First-principles data

Formula  Symmetry  Case  Functional  Remark  Lowest optical phonon frequency at Γ (imaginary shown as negative) [1/cm]
PoSe2  C2/m, #12  -  rVV10  doubtful: it relaxed to a cell whose proportions differ from the given one's by over 8%  25.30
Ba4N2HI  R-3m  +1.5% uniaxial strain along [0001]  PBEsol  -  20.53